DFT results

r2SCAN ΔSCF on HSE06 geometries gives an O atom (bonded to 3 Hf at 2.08 to 2.10 Å; 5.4 Å into the amorphous HfO2 from the interface) in a stack of amorphous HfO2 on amorphous InGaZn4O7 (remark: atoms' shifts narrowly missed their lab check; one small model of the interface) an O 1s core-level shift with respect to the mean binding energy in the a-HfO2 interior of 0.10 eV.
r2SCAN gives a pair made of P replacing Si and F replacing O (PSi–FO) in zircon-type O4SiZr (charge 0, Cs symmetry, local vibrational mode: the only one, mostly of atoms other than the defect's P and F, in a phonon gap) a modal KE fraction (nearby O, higher value of 2) of 0.24, a fraction of the mode's kinetic energy on a nearby O atom (smaller contribution of 2 such atoms) of 0.22, a fraction of the mode's kinetic energy on a Si atom 2.34 Å from the defect's P atom of 0.22, a fraction of the mode's kinetic energy on an O atom 1.59 Å from the defect's P (larger fraction of 2 such atoms) of 0.03, a fractional contribution to the mode's kinetic energy from the smaller contributor of 2 oxygen atoms 1.59 Å from the defect's phosphorus of 0.03 and a fraction of the mode's kinetic energy localized on the defect's P atom of 0.03.